Calculated properties

AuSnY₂ in P2₁/m by DFT-r2SCAN → shear modulus 36.4 GPa, Young's modulus 94.4 GPa, Poisson ratio 0.30, density 7.87 g/cm³, hydrostatic bulk modulus 77.0 GPa, universal anisotropy index 1.0